Rb3Mn2Cl7 (space group I4/mmm), (101) surface, ending in half a plane of Cl over MnCl, Cl and Rb by r²SCAN+U+rVV10 => site-projected magnetic moment of the outermost Mn atoms 4.30 Bohr magnetons
Sc3Mn3Al7Si5(10-11) surface (space group P63/mmc), 3 Si termination above Sc and, on the other side, 4 Al termination above Si by DFT-r2SCAN => mean surface excess energy per unit area 1.66 J m⁻², average tensile surface stress (τ11 + τ22)/2 0.9 N/m
SrCu2O3(111) surface (space group Cmmm), O termination above Cu, from the bulk band edges by DFT-r2SCAN => electron affinity χ 3.61 eV
Sr3CaO4 (space group Cmmm), (201) surface, ending in Sr3CaO4 over Sr3CaO4 by DFT-r2SCAN => surface energy per unit area 0.63 J m⁻²
(Bi0.9445In0.0555)2Se3 (space group R-3m), disordered solid solution by r²SCAN+rVV10 => atomic volume 28.9 A^3/atom
Sr7GeN6 (space group Pbcn), carbon on the nitrogen site, defect on 8d at 0.04, 0.4, 0.36, atomic chemical potentials from the phases the material would decompose to by r²SCAN with HSE06 band edges => formation energy (charge +1, Fermi level at VBM) 3.06 eV, formation energy (charge 0, Fermi level at VBM) 3.83 eV, formation energy (charge -1, Fermi level at VBM) 5.32 eV
Fe5Si3 (space group P63/mcm), (10-11) surface, ending in Fe over FeSi by DFT-r2SCAN => WF 4.54 eV
Ba2Ga6O11 (space group Pnnm), carbon on the oxygen site, 8h position, fractional coordinates 0.14, 0.95, 0.16, optimal growth conditions for forming this defect by r²SCAN with HSE06 band edges (remark: further charges may be stable) => ΔHf (EF = E_VBM + Eg/2) 4.27 eV
Ag3P11 (space group Cm), nitrogen on the phosphorus site, 2a site at (0.81, 0, 0.04) by r²SCAN with HSE06 band edges => ZPL for capture of a valence-band hole (initial charge state -2) 1.18 eV, reorganization energy for hole capture by the q = -2 defect 0.32 eV, mean phonon energy of the q → q + 1 hole-capture transition with q = -2 18 meV, HR factor S, lower limit (h⁺ capture, charge state -2) 17.3, classical hole capture barrier (q = -2) 0.60 eV, peak emission energy Eem for hole capture at charge -2 (if radiative) 0.87 eV
double perovskite strontium yttrium tantalate, titanium on the tantalum site by r²SCAN with HSE06 band edges (remark: further charges may be stable) => (−/0) charge transition level above the VBM 1.25 eV, (−/0) charge transition level below the CBM 4.23 eV, (2−/−) charge transition level above the VBM 5.26 eV, (2−/−) charge transition level below the CBM 0.22 eV
CeMnAsO(101) surface (space group P4/nmm), Ce termination above MnO by DFT-r2SCAN => surface energy per unit area 1.01 J m⁻²
baddeleyite-type hafnium oxide, complex of nitrogen on the oxygen site and nitrogen on the oxygen site by DFT-r2SCAN (remark: N_O–N_O(+6) may not be converged) => (4+/6+) charge transition level above the VBM -0.53 eV
molybdenite (molybdenum disulfide) (space group P63/mmc), zinc on the molybdenum site by r²SCAN+rVV10 with HSE06 band edges (remark: further charges may be stable) => ZPL for capture of a valence-band hole (initial charge state -2) 1.05 eV, reorganization energy for hole capture by the q = -2 defect 0.03 eV, peak emission energy Eem for hole capture at charge -2 (if radiative) 1.02 eV, emission FWHM at 300 K for hole capture in charge state -2 0.09 eV
Sm2O2(CN2) (space group P-3m1), Mg on Sm's site, in the growth that favours it most by r²SCAN with HSE06 band edges (remark: further charges may be stable) => formation energy (charge +1, Fermi level at VBM) 4.02 eV, formation energy (charge 0, Fermi level at VBM) 3.73 eV, formation energy (charge -1, Fermi level at VBM) 4.70 eV
C54 titanium digermanide(010) surface, Ge termination above Ti by DFT-r2SCAN => mean in-plane tensile surface stress 0.8 N/m
barium metaniobate (space group Pbam), nitrogen on the oxygen site, Wyckoff position 4h (0.11, 0.8, 0.5) by r²SCAN with HSE06 band edges => zero-phonon line for electron capture in charge state 0 2.44 eV, structural relaxation energy after a defect of charge 0 captures an electron 1.21 eV, average phonon energy for electron capture in charge state 0 64 meV, lower bound to the Huang-Rhys S factor for electron capture at a centre in charge state 0 18.9, classical barrier for electron capture by multiphonon emission at a center of charge 0 0.31 eV, photoluminescence peak energy for radiative recombination of a conduction-band electron with the defect in charge state 0 1.22 eV